{"compound": "ZnLaSbO", "space_group": "P4/nmm, tetragonal", "system": "gap: G0W0, wavelength: 365, period: 100, width: 30, height: 150", "method": "r2SCAN with the gap of G0W0@r2SCAN, with independent particles", "refractive index n of the film at 365 nm": 4.64, "optical constant k of the film at 365 nm": 1.63}
{"compound": "Co9CeGe4", "space_group": "I4/mcm, tetragonal", "method": "r2SCAN meta-GGA", "density [g/cc]": 8.63, "E_hull (compound itself excluded from the hull) [meV per atom]": 31, "cohesive energy (E_coh) [eV atom⁻¹]": 4.62, "N(EF) [per eV per atom]": 0.68}